According to HSE06@PBE, GeSi2N4 [P2_1/m] has a calculated E_gap of 5.08 eV.